compound; space group; functional; Bader volume averaged over Al sites [Å^3]; Bader volume averaged over Si sites [Å^3]; Bader volume averaged over O sites [Å^3]
Al2SiO5; Pm; r2SCAN; 3.4; 2.8; 15.3